Computed values

ClCsI2 in R-3m by PBEsol → atomic volume 42 Å³ per atom
Nb3Co in Pm-3n by PBEsol → isotropic Poisson ratio (VRH) 0.312, polycrystalline longitudinal sound velocity 6.064 km/s, transverse wave speed cT in a polycrystalline solid 3.169 km/s, elastic Debye temperature θD 420.8 K
GeSbTe3 in P21/m by rVV10 → calculated band-gap energy 0.0 eV
Mg2Cd2STe3 in Cm, at 1.5 GPa by HSEsol → atomic volume 30 Å³ per atom
silver scandium fluoride (Ag5ScF8) in C2/m by PBEsol (remark: doubtful) → direction-averaged hole mass mh (harmonic mean) 2.855 m_e
Zn6SeSTe4 in I222, -2.4% biaxial strain in the (010) plane, other dimensions held by RS-DDH → calculated band-gap energy 1.1 eV
Ag6In intermetallic in C2/m, lattice fixed to that of Ag6Al by r2SCAN → density of states within about 0.2 eV of the Fermi energy 0.261 states/eV per atom
B2BaO6Sn in R-3, (0001)-plane biaxial strain: -1.5% by r2SCAN (remark: without LO-TO splitting) → maximum zone-center phonon frequency (no LO-TO splitting) 1256 cm^-1
silver lanthanum fluoride (AgLaF4) in P4/mmm by LDA → lowest zone-centre optic mode frequency (negative when imaginary) 80.35 cm^-1
ordered Cd0.25Zn0.75O in P-4m2, under uniaxial strain of -1% in the [001] direction by HSE06 → cell parameter a 3.320 Å, lattice constant c 9.358 Å, ρ 5.998 g/cm3, average nearest-neighbor distance ⟨dNN⟩ 2.010 Å, shortest Zn–neighbor distance in the first coordination shell 1.985 Å, d_max from Zn to its first coordination shell 1.987 Å
AsAu2BBa in I4mm by optB86b-vdW → density of states within about 0.2 eV of the Fermi energy 0.313 states/eV per atom
GeO8Pb2Si in C2/m by r2SCAN+rVV10 → effective mass of electrons 0.16 m_e
zirconium nitride (Zr2N) in Pnnm by TM → formation enthalpy -1.4 eV per atom
GeSi2 in I-4m2, -3% equibiaxial strain in (001), other strain components zero by PET-MAD-S 1.6 (machine-learned potential) → energy relative to the unstrained structure 23.83 meV atom⁻¹, mean in-plane stress (negative in compression) -6.506 GPa
beryllium cadmium sulfide (BeCd4S5) in I-4m2 by PBEsol+U → direction-averaged hole mass mh (harmonic mean) 0.336 m_e
CdN2Si in I-42d, at 15 gigapascals by PBEsol → static relative permittivity 10
Li3OPSe3 in Cm by MACE-MPA-0 (machine-learned potential) → polycrystalline shear modulus in the Voigt-Reuss-Hill approximation 13.82 GPa, isotropic Young's modulus in the Voigt–Reuss–Hill (VRH) scheme 36.11 GPa, isotropic Poisson ratio (VRH) 0.306, polycrystalline longitudinal sound velocity 3.946 km/s, transverse wave speed cT in a polycrystalline solid 2.084 km/s, elastic Debye temperature θD 256.1 K
Zr2TiNb6 intermetallic in Fmmm, at 9 gigapascals by r2SCAN → density of states within about 0.2 eV of the Fermi energy 1.470 states/eV per atom
ZnGa2SnN4 in I-4 by PET-OMAD-S+D3(BJ) (machine-learned potential) (remark: without LO-TO splitting) → maximum zone-center phonon frequency (no LO-TO splitting) 658 cm^-1
Ca2HgZnS4 in R3m by HSE06 → calculated band-gap energy 2.0 eV
Cs2LiMn2NaTe4 in C222 by LC-ωPBE (remark: not the ground state) → calculated band-gap energy 6.7 eV
Zr2TiAg intermetallic in P4/mmm by r2SCAN → density of states within about 0.2 eV of the Fermi energy 0.805 states/eV per atom, average vF 2.459 10⁵ m/s, polycrystalline shear modulus in the Voigt-Reuss-Hill approximation 44.76 GPa, isotropic Young's modulus in the Voigt–Reuss–Hill (VRH) scheme 117.8 GPa, C11 167.3 GPa, C12 52.39 GPa
N in C2/c, under uniaxial strain of -2% in the [001] direction by rev-vdW-DF2 → energy relative to the unstrained structure 0.120 meV atom⁻¹, axial stress under uniaxial loading (tensile positive) -0.063 GPa
BSeCl in Amm2 by HSE06+BSE → lowest direct exciton binding energy 1.003 eV, optical gap (lowest bright exciton) 1.918 eV
BaLuO6I in P312, +2% biaxial strain in the (0001) plane by HSE06 (remark: without LO-TO splitting) → maximum zone-center phonon frequency (no LO-TO splitting) 707 cm^-1
rubidium lanthanum thallium bromide (RbLaTl2Br6) in R3 by r2SCAN+SOC → calculated direct band gap 3.757 eV
AgIn2Sn intermetallic in Cm by optB88-vdW (remark: doubtful: it includes the strain energy of another functional's geometry) → formation enthalpy 0.1 eV per atom
Au5In in P-62m by LDA → formation enthalpy -0.1 eV per atom
CrB-type ScSi in Cmcm by HSE06 (remark: without LO-TO splitting) → maximum zone-center phonon frequency (no LO-TO splitting) 400 cm^-1
calcium cadmium fluoride (CaCdF4) in I41/amd, lattice fixed to that of CaZnF4 by HSE06 → calculated direct band gap 6.684 eV
magnesium cadmium beryllium telluride (Mg2Cd2BeTe5) in R3m by r2SCAN → effective mass of electrons 0.15 m_e
ZnCo2Ga intermetallic in Fm-3m by rev-vdW-DF2 (remark: without LO-TO splitting) → maximum zone-center phonon frequency (no LO-TO splitting) 262 cm^-1